First-principles data

At the DFT-PBE level, In6Ga4P6Sb3As (Pm) shows a mixing enthalpy with respect to Cm In3Ga2P3As2 and Cm In3Ga2P3Sb2 of -1.577 meV atom⁻¹.